Simulation summary

CrIr3 (P63/mmc) (+2.25% uniaxial strain along [0001], other dimensions held) was studied in PBEsol, where its net spin moment equals 0.15 μB per atom.